- Cl5Cs2ISn (#107): DFT-PBE (remark: doubtful: the cell and its end members may not have kept one structure) energy of mixing ΔE_mix (reference states: Cs2SnI6 and Cs2SnCl6, both in space group Fm-3m) 11.12 meV/atom
- Cl3Cs2I3Sn (#42): rSCAN (remark: doubtful: it includes the strain energy of another functional's geometry) energy of mixing ΔE_mix (reference states: Cs2SnI6 and Cs2SnCl6, both in space group Fm-3m) 25.65 meV/atom
- Cl2Cs2I4Sn (#139): rSCAN (remark: doubtful: it includes the strain energy of another functional's geometry) energy of mixing ΔE_mix (reference states: Cs2SnI6 and Cs2SnCl6, both in space group Fm-3m) 21.76 meV/atom